compound; case; theory; remark; formation energy of the added O (relative to O2 at 0 K, uncorrected) [eV]
orthorhombic (Pca2_1) Hf0.5Zr0.5O2(001) ferroelectric capacitor with Ti-terminated TiN(111) electrodes at zero bias; 8 cation planes thick, ordered alloy, rock-salt TiN strained to fit the film, abrupt single-domain model, polarization counted from cubic fluorite, polarized from bottom to top, with one added O atom between cation planes 7 and 8 from the bottom, one per 79 Å², neutral cell; PBEsol with a finer k-mesh on r2SCAN+rVV10 geometries; "not checked against measurements; the added atom left the layer that it was put in; the film became distorted at an interface"; -4.34